* zinc tin trioxide in R32: PET-OMAD-S (machine-learned potential) polycrystalline shear modulus in the Voigt-Reuss-Hill approximation 54.57 GPa, aggregate Young's modulus Y (VRH) 147.5 GPa, second-order elastic constant C$_{11}$ 267.4 GPa, second-order elastic constant C$_{12}$ 146.2 GPa, second-order elastic constant C$_{13}$ 109.0 GPa, second-order elastic constant C$_{33}$ 236.2 GPa
* YZn2Ge in P4/mmm: DFT-r2SCAN lowest optical-branch frequency at the BZ center (negative for an imaginary mode) 56.77 1/cm
* Zr$_6$WPt in I4/mmm, pressure: 4.5 GPa: AM05 calculated energy gap 0.00 eV
* B$_5$N$_2$P$_2$As in Cm: GFN1-xTB (tight binding) calculated energy gap 1.79 eV
* Mg$_2$WPt$_3$ in P4/mmm: SOGGA formation enthalpy -0.57 eV/atom
* CdSbO$_2$F in P2$_1$/m: r2SCAN+D3(BJ) harmonic mean of the directional hole effective masses 0.871 m_0
* tantalum(V) oxide in C2/m, (100) biaxial strain, ε$_∥$ = +2%, ε$_⊥$ = 0: DFT-r2SCAN (remark: without LO-TO splitting) ω$_{max}$(Γ) 962 1/cm
* Mg$_2$ZnN$_2$ in C2/m: r2SCAN+D3(BJ) (remark: doubtful) harmonic mean of the directional hole effective masses 1.377 m_0
* CrB-type tantalum monoboride, [100]–[010] shear strain: +3%: DFT-r2SCAN (remark: without LO-TO splitting) ω$_{max}$(Γ) 604 1/cm
* chalcopyrite zinc germanium dinitride: WC (remark: doubtful: it includes the strain energy of another functional's geometry) formation enthalpy -0.28 eV/atom
* CsKSe in R-3m: DFT-PBEsol formation enthalpy -1.08 eV/atom
* Hg$_2$Zn$_3$S$_3$Te$_2$ in R3m: DFT-r2SCAN lowest optical-branch frequency at the BZ center (negative for an imaginary mode) 16.89 1/cm